Computed values

At the DFT (LDA) level, MgSnAs2 (space group R3m) (remark: doubtful) shows a density of states within about 0.2 eV of the Fermi energy of 0.101 states/eV per atom.